Cu2PbZrTe4 [Pm, #6] / DFT (r2SCAN) (remark: doubtful: the gap is so narrow that the bands may be crossed or inverted) / calculated minimum direct band gap: 0.222 eV
hcp cadmium / DFT (PBEsol) / incompressibility: 56 GPa; vs measured: bulk modulus 46.7 GPa (298 K, isothermal)